Computed values

Formula, Symmetry, Functional, Result
C center in Al6Ga30N36, -, VASP (PBE), E_t − E_v 0.5122 eV; capture barrier for holes 0.0788 eV; log10 of the hole-capture rate coefficient -5.31 cm³/s; T_peak (DLTS) 219 K
rhombohedral intermetallic CaPd3, R-3m, r²SCAN, magnetic moment per atom 0.0 μB/atom